CuSn4 (Ccce), +2% biaxial strain in the (001) plane, other dimensions held by GGA-PBE (remark: doubtful) → DOS near E_F (about ±0.2 eV) 0.446 states/eV per atom
NbWS2Se2 (P3m1) by PBE+D3(BJ) → DOS near E_F (about ±0.2 eV) 0.464 states/eV per atom
AuSbCl2I2 (P3m1) by r2SCAN+rVV10 → DOS near E_F (about ±0.2 eV) 0.614 states/eV per atom
B2 RuAl (Pm-3m), +1.6% uniaxial strain along [001] by GGA-PBEsol → DOS near E_F (about ±0.2 eV) 0.782 states/eV per atom, mean Fermi velocity ⟨v_F⟩ 5.613 10⁵ m/s, strain energy per atom 2.464 meV/atom, stress along the uniaxial loading direction (positive for tension) 3.797 GPa
Mg3Ag2P2S (P4/mmm) by AM05 → DOS near E_F (about ±0.2 eV) 0.363 states/eV per atom
AuCuAl (P3m1), at 9 GPa by WC → DOS near E_F (about ±0.2 eV) 0.289 states/eV per atom, mean Fermi velocity ⟨v_F⟩ 8.969 10⁵ m/s
Ir2Co3 (Immm), -2.25% biaxial strain in the (001) plane, other dimensions held by GGA-PBE → DOS near E_F (about ±0.2 eV) 1.257 states/eV per atom, spin polarization near E_F -23.86 %, highest spin magnetic moment among all atomic sites 1.557 μ_B, strain energy per atom 24.97 meV/atom, mean in-plane stress (negative in compression) -14.88 GPa
rutile VO2, +2.4% biaxial strain in the (110) plane, other dimensions held by DFT-LDA → DOS near E_F (about ±0.2 eV) 0.564 states/eV per atom, spin polarization near E_F 93.15 %, highest spin magnetic moment among all atomic sites 1.177 μ_B
Nb4AsP3 (C2) by r²SCAN (remark: doubtful) → DOS near E_F (about ±0.2 eV) 0.107 states/eV per atom
ZrNbF6 (Fm-3m) by PW91 → DOS near E_F (about ±0.2 eV) 1.002 states/eV per atom
Ta3V3C2N (P3), on the lattice of Ta3Nb3C2N by r²SCAN → DOS near E_F (about ±0.2 eV) 0.483 states/eV per atom
corundum-type Ti2O3 (R-3c), -1% uniaxial strain along [11-20] by GGA-PBE (remark: doubtful) → DOS near E_F (about ±0.2 eV) 0.431 states/eV per atom
Zr2AlN MAX phase by GGA-PBEsol → DOS near E_F (about ±0.2 eV) 0.385 states/eV per atom
WVS2Se2 (P-6m2) by PBE+D3(BJ) → DOS near E_F (about ±0.2 eV) 0.429 states/eV per atom, spin polarization near E_F -42.81 %, highest spin magnetic moment among all atomic sites 0.653 μ_B
CoNi2Si6 (I4/mmm), +6.75% shear strain between [001] and [100] by r2SCAN+rVV10 → DOS near E_F (about ±0.2 eV) 0.133 states/eV per atom, strain energy per atom 20.83 meV/atom, shear component of the stress tensor 8.092 GPa
NbNBr (Pmn21) by SCAN → DOS near E_F (about ±0.2 eV) 0.422 states/eV per atom